DFT-LDA run on Ga₃La₂Pt [Imm2] (remark: doubtful: it includes the strain energy of another functional's geometry) finished: heat of formation = -0.81 eV atom⁻¹
MACE-MPA-0+D3(BJ) (machine-learned potential) run on Na3TeO3F3 [R3], at 3 GPa finished: frequency of the lowest Γ-point optical mode (negative values denote imaginary frequencies) = 131.8 cm^-1
r2SCAN meta-GGA run on Cu₄LiY [F-43m] finished: heat of formation = -0.18 eV atom⁻¹
HSE12s run on ClI₂Li₃ [Imm2], +1.5% biaxial strain parallel to (001), zero out-of-plane strain finished: calculated Eg = 5.16 eV
PET-OMat-S (machine-learned potential) run on Zr2N [P-3m1] finished: frequency of the lowest Γ-point optical mode (negative values denote imaginary frequencies) = 143.3 cm^-1
DFT (PBEsol) run on AlAsS₃Sc₃ [Immm] finished: cell volume per atom = 17.8 A^3/atom
AM05 run on Nb₂ScZn₆ [P6/mmm] finished: density of states N(E) averaged over approximately EF ± 0.2 eV = 0.655 states/eV per atom
r2SCAN meta-GGA run on Ge₉Si₇ [P3m1], uniaxial strain ε = +1.6% along [0001] (remark: without LO-TO splitting) finished: maximum zone-center phonon frequency (no LO-TO splitting) = 482 cm^-1